Simulation summary

When trigonal ScIn2Mn3O9 (space group P-3c1, No. 165) is calculated with PBE+U, the largest spin moment on one atom is 3.840 μB.